Ga2Al10AsP7Sb4 in Cm; PET-MAD-S 1.6 (machine-learned potential); E_f: -0.45 eV per atom
Ti4Nb3WCu4 in I4mm; PBEsol; polycrystalline shear wave velocity: 2.661 km/s; Debye temperature (elastic): 361.4 K
Sn2Bi3InSe8 in C2/m, No. 12, S substitutional on Se (next to 3 Bi), 12.5% S doping; PBEsol; calculated gap between the highest occupied and lowest unoccupied levels: 0.117 eV
V5Al in Cmmm, No. 65, (100) face, d_slab = 8.6 Å; PBEsol; γ_surf: 2.62 J m-2